Simulation summary

Compound & Space group & Functional & Wavenumber of the lowest-lying optical phonon at the Brillouin zone centre (negative if imaginary) [cm⁻¹] \\
\hline
MoPd$_5$ & No. 65 & PBEsol & 124.5 \\